Within r2SCAN + SOC, free holes in Ca4 O1 P2 [I4/mmm, no. 139] is found to have a S at carrier concentration 1e+18 cm⁻³ and T = 600 K of 645 μV K⁻¹, a S at carrier concentration 1e+19 cm⁻³ and T = 600 K of 448 μV K⁻¹, a S at carrier concentration 1e+20 cm⁻³ and T = 600 K of 261 μV K⁻¹ and a S at carrier concentration 1e+21 cm⁻³ and T = 600 K of 109 μV K⁻¹.

Within r2SCAN + SOC, electrons in Zn4P6N12Te [I-43m] is found to have a S at carrier concentration 1e+18 cm⁻³ and T = 600 K of -672 μV K⁻¹, a S at carrier concentration 1e+19 cm⁻³ and T = 600 K of -474 μV K⁻¹, a S at carrier concentration 1e+20 cm⁻³ and T = 600 K of -279 μV K⁻¹ and a S at carrier concentration 1e+21 cm⁻³ and T = 600 K of -111 μV K⁻¹.

Ba1 Ga1 O7 Y1 Zn3 [P63mc, no. 186] was studied in r2SCAN meta-GGA, where its mean optical dielectric constant equals 3.77.

CuIn4AlSe8 [P-42m] (at 600 K) was studied in r2SCAN+rVV10, where its 50% thermal conductivity accumulation frequency equals 28 cm^-1 and its 90% thermal conductivity accumulation frequency equals 61 cm^-1.